Q: What does r2SCAN+rVV10 give for ScCl3 (space group R-3) (at 300 K)?
A: The κL along a in a single 100 nm grain is 2.8 W/mK, the single-grain lattice thermal conductivity κl (b axis, 100 nm grain) is 2.8 W/mK and the phonon thermal conductivity in the c direction inside one 100 nm grain is 0.65 W/mK.

Q: What does r2SCAN+U give for norbergite-type Fe3BO6 (300 K)?
A: The κL along a in a single 100 nm grain is 4.2 W/mK, the single-grain lattice thermal conductivity κl (b axis, 100 nm grain) is 5.0 W/mK and the phonon thermal conductivity in the c direction inside one 100 nm grain is 4.8 W/mK.

Q: What does r2SCAN+rVV10 give for Ca4P2Te (space group I-42d, no. 122) (300 K)?
A: The κL along a in a single 100 nm grain is 1.4 W/mK, the single-grain lattice thermal conductivity κl (b axis, 100 nm grain) is 1.4 W/mK and the phonon thermal conductivity in the c direction inside one 100 nm grain is 1.8 W/mK.

Q: What does r²SCAN give for CuAl5Se8 (space group C2, no. 5) (300 K)?
A: The κL along a in a single 100 nm grain is 2.8 W/mK, the single-grain lattice thermal conductivity κl (b axis, 100 nm grain) is 3.1 W/mK and the phonon thermal conductivity in the c direction inside one 100 nm grain is 2.8 W/mK.